Computed values

Within DFT (r2SCAN), cubic caesium lead fluoride (space group Pm$\bar{3}$m) is found to have a highest Γ-point phonon frequency of the simulation cell of 430.6 cm-1.
TiWCoCu (space group Pmmm) was studied in SevenNet-l3i5 (machine-learned potential), where its highest Γ-point phonon frequency of the simulation cell equals 255.0 cm-1.